Computed values

| Crystal | Symmetry | Theory | Excess of the least direct gap over the band gap by DD-r2SCANH [eV] |
|---|---|---|---|
| In3TaSe4 | I-43m | DD-r2SCANH with spin-orbit coupling | 0.00 |
| beta-VNaO₃ | - | DD-r2SCANH | 0.06 |
| GeSiO4 | Cmmm | DD-r2SCANH with spin-orbit coupling | 0.00 |
| hexagonal WSeS | #187 | DD-r2SCANH with spin-orbit coupling | 0.11 |